First-principles data

We ran rev-vdW-DF2 on CF3CHO(ads) → CF3CO(ads) + H(ads) on the Ru(0001) surface and found that its C–H distance in the transition state, breaking bond is 1.50 Å, its magnitude of the imaginary vibrational wavenumber at the saddle point, slab kept rigid is 592 cm-1, its q_Bader(ads) at the TS is -0.74 e and its ZPVE correction to the forward barrier height is -0.15 eV.

We ran rev-vdW-DF2 on the reaction Mo(CH2CHCH2)Cp(CO)2* → Mo(cyclo[CCHCHCHCH])(CH2CHCH2)(CO)2* + H* on Mo(110) precovered with 1.7 (Cp) per nm² (supercell area of 1.75 nm²) and found that its C–H distance in the transition state, breaking bond is 1.45 Å, its magnitude of the imaginary vibrational wavenumber at the saddle point, slab kept rigid is 888 cm-1, its q_Bader(ads) at the TS is -3.28 e and its ZPVE correction to the forward barrier height is -0.18 eV.

We ran rev-vdW-DF2 on the reaction CH2C(O)CHCCHCH* + O* → CH2C(O)CHCCHC* + OH* on Rh(111) and found that its C–H distance in the transition state, breaking bond is 1.45 Å, its r(H···O) of the newly forming bond in the transition structure is 1.24 Å, its magnitude of the imaginary vibrational wavenumber at the saddle point, slab kept rigid is 1674 cm-1, its q_Bader(ads) at the TS is -1.44 e and its ZPVE correction to the forward barrier height is -0.16 eV.